Computed values

HSE06 (relaxed in HSE06) predicts that single hydrogen atom at an oxygen vacancy site in amorphous In-Ga-Sn oxide, cation ratio In:Ga:Sn = 4:1:1 (site average) (remark: a learned potential made the glass; not checked against measurements) has a ΔE_fill per H from H2 gas, empty vacancy q = 0, filled vacancy q = +1, EF at CBM (negative = energetically favourable) of -0.50 eV and a ΔE_fill per H from H2 gas, empty vacancy q = +2, filled vacancy q = +1, EF at CBM (negative = energetically favourable) of -0.20 eV.
HSE06 predicts that the Mg_Si–C_Si complex in 4H-silicon carbide (4H polytype, charge -1, spin 1/2, on the quasi-cubic site of Si and the quasi-cubic site of Si, about C1 symmetry, nucleus: Si with 4 C at 1.86 to 1.93 Å, 1.93 Å from the atom with the most spin, mean of 2 alike) (remark: the isotropic part lacks core polarization) has a ²⁹Si principal hyperfine coupling constant (smallest in magnitude) of 27.2 MHz, an intermediate-magnitude principal value of the ²⁹Si hyperfine tensor of 28.0 MHz and a ²⁹Si A-tensor eigenvalue of greatest magnitude of 29.7 MHz.
DD-PBE0 on HSE06 geometries predicts that the Ge_Al–C_Al complex in corundum (alumina) (charge -1, spin 1/2, about C3 symmetry, nucleus: O with 4 Al at 1.84 to 1.98 Å, 4.13 Å from the atom with the most spin, mean of 3 alike) (remark: this charge is never the stable one) has a ¹⁷O Fermi contact term of -4.12 MHz, an electron–nuclear dipolar coupling constant T for ¹⁷O (A∥ = A_iso + 2T) of -0.67 MHz, an oxygen-17 quadrupole coupling constant (QCC) of 2.31 MHz and a net unpaired spin inside the atomic Voronoi polyhedron of 0.004 electrons.
HSE06-D3(BJ)//r2SCAN+rVV10 gives the reaction Al-N-H* + TiCl4 → Al-N-TiCl3* + HCl (next cycle's ligand exchange; following N-H* + AlMe3 → N-AlMe2* + CH4 and then N-AlMe2* + NH3 → N-AlMe(NH2)* + CH4 and then N-AlMe(NH2)* + NH3 → N-Al(NH2)2* + CH4; the grafted Al is bonded to one N and two NH2 of the surface) on β-Si3N4(0001) (NH2: 6.0/nm², NH: 6.0/nm²) (periodic cell with a 1.50 nm² cross section) a computed gap between the highest occupied and lowest unoccupied levels of the unreacted thin slab (surface states included) of 4.17 eV, a vacuum-aligned highest occupied eigenvalue of the initial slab of -5.02 eV, an energy of the slab's lowest unoccupied state relative to the vacuum level before reaction of -0.85 eV, a computed band gap of the thin slab after the reaction step (surface states included, any gas-phase product removed) of 3.53 eV, a slab HOMO energy vs. vacuum after reaction (any gas-phase product removed) of -6.59 eV and a slab ε_LUMO referenced to the vacuum level (after the step, any evolved gas removed) of -3.06 eV.
PBEsol gives InN (P63mc) (wurtzite structure, in shear on (10-10) along [-12-10], other stresses relaxed) (remark: not checked against measurements) an engineering shear strain at peak shear stress of 24.5 %.
rev-vdW-DF2 on r2SCAN+rVV10 geometries gives the reaction Si-O + H2 → Si-H + H-O of one molecule with one Si-O bond in amorphous Al2SiO5 (at one 1.64 Å bond picked as typical, with the attacked Si bonded to 4 O, and the leaving O to 1 Si and 2 Al at angles of 128° and 132° to the bond) (remark: not checked against measurements; a learned potential made the glass; the search is unsure in glasses with a metal) a relative energy ΔE of the reactant complex (free gas + empty glass = 0) of 0.11 eV.
rev-vdW-DF2 predicts that the band of the Al-O stretch of O bonded to Al and Mo (mixed with the antisymmetric Al-O stretch of O bonded to three Al; one mode per cell) at the reacting site after the step MoO2Cl2 → MoOCl2* + O* on bare Al(111) (1.1 nm² cell) (remark: such values missed their lab check in r2SCAN+rVV10; the product may have lower forms) has a harmonic vibrational frequency of 614 cm-1.
r2SCAN with HSE06 band edges gives the point defect Pd_i in c-boron nitride (remark: a lower state may be missing; not converged with the cell's size; less sure for a partly filled d or f shell; the host's gap may be too narrow) a (-2/0) level relative to the valence band maximum of 4.86 eV and a (-2/0) level's depth below the conduction band minimum of 0.93 eV.
r2SCAN+rVV10 gives SiH2(NHtBu)2 adsorbed on fluorinated bixbyite In2O3(111), with 3.4 bridging F per nm² (undissociated, 0.56 molecules/nm²) (remark: at best metastable, as a reacted form is lower in r2SCAN+rVV10) a surface deformation energy of 0.68 eV, a ΔE_def of the adsorbate of 1.89 eV, an adsorbate-surface interaction energy relative to the deformed fragments of -4.70 eV and an Ec^nl contribution to E_ads of -0.83 eV.
HSE06 gives the Y_Zr–W_Hf complex in HZO (HfZrO4) (Pc, #7) (ordered alloy, ground-state structure in each charge state) (remark: not checked against measurements) a relaxation volume in charge state 0 of 2.3 Å^3.
r2SCAN molecular dynamics predicts that the recoil ejection of Zn from the surface of originally bare wurtzite ZnO(10-10) on which O has been replaced by 2 F at 0.7 per nm² (kick along the outward normal to the Zn atom, which has 2 Zn-O and 2 Zn-F bonds to the surface and lies 1.36 Å below the highest atom, 1.34 nm² cell at 0 K, one trajectory after a recoil of 9.324 eV, the departing fragment being the kicked atoms with any ligands that hung on them, less any that have broken away) has a height gained by the departing fragment at t = 10.09 fs of 0.51 Å, a height gained by the departing fragment at t = 22.37 fs of 1.04 Å, a height gained by the departing fragment at t = 37.25 fs of 1.55 Å, a height gained by the departing fragment at t = 54.99 fs of 2.06 Å, a height gained by the departing fragment at t = 72.99 fs of 2.50 Å and a height gained by the departing fragment at t = 96.99 fs of 3.05 Å.
PBEsol predicts that a single Ag adatom on the Zr(0001) surface has a closest Zr separation at the diffusion saddle point (lowest-barrier hop) of 2.78 Å, a vertical distance above the clean surface's outermost atom at the saddle of the minimum-barrier hop of 2.09 Å and an absolute Hirshfeld spin moment of the adatom at the saddle point of the easiest hop of 0.00 Bohr magnetons.
rev-vdW-DF2 on r2SCAN+rVV10 geometries predicts that the reaction Sn-O + H2 → Sn-H + H-O of one molecule with one Sn-O bond in a-SnO2 (local geometry of one site picked for low-energy transition and final states: 1.93 Å bond from the attacked Sn (5 O ligands) to the leaving O (bound to 2 Sn, 128° apart)) (remark: barely checked against measurements; a learned potential made the glass; probably about 0.2 eV too low, to judge by coupled cluster on molecules; the search is unsure in glasses with a metal; reducing the cations instead may be far more favourable; the attacked bond doesn't fully break) has a transition-state energy relative to the gas-phase molecule and pristine glass of 0.66 eV and an activation energy Ea from the lowest-energy pre-reaction state at the bond of 0.16 eV.
harmonic transition-state theory on RPBE//rev-vdW-DF2 predicts that the reaction Hf(MeCp)2(CH3)* → Hf(MeCp)2* + CH3* on Hf/N-terminated HfN(100) has a log10 of the rate constant of the forward reaction in s⁻¹ at 200 °C of 8.0, a log10 of the rate constant of the forward reaction in s⁻¹ at 300 °C of 9.0, a log10 of the rate constant of the forward reaction in s⁻¹ at 400 °C of 9.6 and a common logarithm of the rate constant of the back reaction in s⁻¹ per site, at 300 °C and unit coverages of 1.6.
PBEsol on r2SCAN geometries gives the point defect Si_i in tetragonal iridium oxide (IrO2) (P4_2/mnm, #136) (remark: not checked against measurements) a heat of solution of Si from bulk silicon of 1.05 eV.
r2SCAN gives F trapped at a vacancy of Ta in Ta2AlC (P63/mmc) (F next to 3 Al and 1 Ta) (remark: not checked against measurements) a ZPE-uncorrected E_bind(F_i–vacancy) with attraction taken as positive of 0.91 eV and a ZPE-corrected binding energy of interstitial fluorine to the vacancy (positive for attraction) of 0.90 eV.